| crystal | theory | remark | result |
|---|---|---|---|
| MoOCl2(ads) on Mo(321) | rev-vdW-DF2 | some starts fell apart, so it may be short-lived | nearest-neighbour distance from adsorbate Mo to surface Mo 2.50 angstrom; shortest Cl-Mo distance (adsorbate Cl, surface Mo) 2.52 angstrom; shortest O-Mo distance (adsorbate O, surface Mo) 2.07 angstrom; longest Mo–Cl bond in the adsorbed species 2.72 angstrom; r(Mo–O) within the adsorbate 2.12 angstrom |
| Mo(NH3)Br adsorbed on Mo/N-terminated β-Mo2N(001) | rev-vdW-DF2 | - | nearest-neighbour distance from adsorbate Mo to surface Mo 2.47 angstrom; shortest Br-Mo distance (adsorbate Br, surface Mo) 2.67 angstrom; r(Mo–Br) within the adsorbate 2.67 angstrom; r(Mo–N) within the adsorbate 2.25 angstrom; r(N–H) within the adsorbate 1.02 angstrom |